Simulation summary

Formula, System, Method, Remark, Result
bare amorphous Al2O3, "surface Al atom (bonded to 3 O, and to Cl of the adsorbate; 0.2 Å below the adsorbate-free surface's top heavy atom) beside intact adsorbed SiMe3Cl, coverage 0.90 per nm²", r2SCAN ΔSCF on r2SCAN+rVV10 geometries, "its lab check passed, but had no case like this; one small patch, and a learned potential made the glass; its calibration, in a metal, may not carry over; at best metastable, as a reacted form is lower", "Al 2p3/2 binding energy (referenced to the vacuum level of the adsorbate-free surface, calibrated to one measured line) 79.61 eV"
adsorbate-free Al(111), "surface Al atom (bonded to 9 Al, and to F of the adsorbate; 0.2 Å above the adsorbate-free surface's top heavy atom) beside reacted hexafluorobutadiene (split into 2 × F (on Al) and C4F4 (on Al)), 0.91 nm⁻² coverage", PBEsol ΔSCF on r2SCAN+rVV10 geometries, "its lab check passed, but had no case like this; other products may be lower", "E_B(Al 2p3/2) (E_F = 0, calibrated to one experimental line) 72.86 eV; binding energy offset of the aluminum 2p3/2 photoemission peak from the substrate's own peak 0.22 eV"
"AlN(0001), with three F for every four top Al atoms", "Al atom (bonded to 3 Cl, and to 2 F of the surface) of intact adsorbed AlCl3, coverage 1.00 per nm²", PBEsol ΔSCF on r2SCAN+rVV10 geometries, "its lab check passed, but had no case like this; the slab has an unscreened polarization field; partly dissociated, with a bond stretched by over 18%; the slab's own field lowers the top's lines by roughly 0.55 eV against the substrate's; its calibration, in a metal, may not carry over; at best metastable, as a reacted form is lower; a bond of the surface opens", "Al 2p3/2 binding energy (referenced to the vacuum level of the adsorbate-free surface, calibrated to one measured line) 82.14 eV"